Simulation summary

With optPBE-vdW, we obtain for Ba₉Ge₄O (space group I4/m) (remark: doubtful: it includes the strain energy of another functional's geometry) an energy of formation of -0.87 eV/atom.

Calculations on Br₄Cl₂Cs₂Ir (space group I4/mmm) with SevenNet-0 (machine-learned potential) yield an energy of formation of -1.23 eV/atom.

With RPA@r2SCAN, we obtain for AlMo₃ (space group Fm-3m) an energy of formation of 0.01 eV/atom.

Calculations on In2AlP2As (space group Cm) with HSE yield an energy of formation of -0.45 eV/atom.

With r²SCAN, we obtain for PtInGa (space group P4/nmm) an energy of formation of -0.60 eV/atom.

With GGA-PBEsol, we obtain for C₂Ti₂V (space group P6₃/mmc) an energy of formation of -0.64 eV/atom.

Calculations on Sr3HfTiO7 (space group I4mm) with GGA-PBEsol yield an energy of formation of -3.27 eV/atom.

With GGA-PBEsol, we obtain for Mg2HgZnS4 (space group Cm) an energy of formation of -0.94 eV/atom.

With GGA-PBEsol, we obtain for ordered SnS₀.₂Te₀.₈ (space group Imm2) an energy of formation of -0.30 eV/atom.

With HSE, we obtain for BaCa₂CdInZn₂ (space group R3m) an energy of formation of -0.29 eV/atom.

Calculations on Cl₆InLu (space group C2/c) with rev-vdW-DF2 yield an energy of formation of -1.82 eV/atom.

With r2SCAN+rVV10, we obtain for NbW2S4Se2 (space group P-3m1) an energy of formation of -0.74 eV/atom.

With PET-OMat-S (machine-learned potential), we obtain for Fe₆IrRhTi₈ (space group I4/mmm) an energy of formation of -0.52 eV/atom.

Calculations on Ga₃In₅SSe₇ (space group P3m1) with r2SCAN+D4 (remark: doubtful: it includes the strain energy of another functional's geometry) yield an energy of formation of -0.65 eV/atom.

Calculations on BaHISe (space group P6₃mc) with MS-B86bl yield an energy of formation of -1.25 eV/atom.

Calculations on Sr2PtCd3Ga4 (space group P-4m2) with r2SCAN+SOC yield an energy of formation of -0.43 eV/atom.

With rev-vdW-DF2, we obtain for B20 GeRu (remark: doubtful: it includes the strain energy of another functional's geometry) an energy of formation of -0.25 eV/atom.

With PET-OMat-S (machine-learned potential), we obtain for V₄W (space group R-3m) an energy of formation of -0.04 eV/atom.

Calculations on C₃Mo₄ (space group R-3m) with r²SCAN yield an energy of formation of 0.00 eV/atom.

With HSE, we obtain for Co₄Hf₃Ir₄Rh (space group P2/m) (remark: doubtful: it includes the strain energy of another functional's geometry) an energy of formation of -0.72 eV/atom.

Calculations on AlAsGa₃Sb₃ (space group P3m1) with GGA-PBEsol yield an energy of formation of -0.13 eV/atom.

Calculations on PbSe₂Ta (space group P6₃/mmc) with GGA-PBEsol yield an energy of formation of -0.69 eV/atom.

With GGA-PBEsol, we obtain for Ag₃F₇Sn (space group R3m) an energy of formation of -1.60 eV/atom.

Calculations on C₃NNb₂V₂ (space group R-3m) with HSE yield an energy of formation of -0.68 eV/atom.

Calculations on BaGe₄O₆Sr (space group Amm2) with GGA-PBEsol yield an energy of formation of -1.93 eV/atom.

With GGA-PBEsol, we obtain for GaTiZn (space group P6₃/mmc) an energy of formation of -0.38 eV/atom.

With rSCAN, we obtain for AlV₂ (space group I4/mmm) (remark: doubtful: it includes the strain energy of another functional's geometry) an energy of formation of -0.23 eV/atom.

Calculations on MoSe₃TeW (space group P-3m1) with SevenNet-l3i5 (machine-learned potential) (remark: doubtful: it includes the strain energy of another functional's geometry) yield an energy of formation of -0.48 eV/atom.

With r²SCAN, we obtain for Cd₄Ge₃Sr (space group P4/mmm) an energy of formation of -0.19 eV/atom.

With GGA-PBEsol, we obtain for Fe₆O (space group P-31m) an energy of formation of -0.08 eV/atom.

Calculations on CsS₂Sc (space group P6₃/mmc) with MACE-MPA-0 (machine-learned potential) yield an energy of formation of -1.69 eV/atom.

Calculations on La₄Ni₃Ru (space group Pmm2) with HSE (remark: doubtful: it relaxed to a cell whose proportions differ from the given one's by over 8%) yield an energy of formation of -0.29 eV/atom.